- gaseous Sn(OH)(iPr-amd)⁻, doublet, anion of: (N,N'-diisopropylacetamidinato)(hydroxo)tin: ωB97X-D3(BJ) (remark: the ion is at best metastable) charge on the Sn atom from Hirshfeld population analysis (HPA) -0.08 e, total Hirshfeld charge on the hydroxido ligand -0.35 e, net Hirshfeld charge of the N,N'-di(isopropyl)acetamidinato ligand -0.57 e, Hirshfeld atomic spin population of tin 0.83, Hirshfeld spin on the coordinated OH group 0.06, Hirshfeld spin population on the N,N'-diisopropylacetamidinato ligand 0.11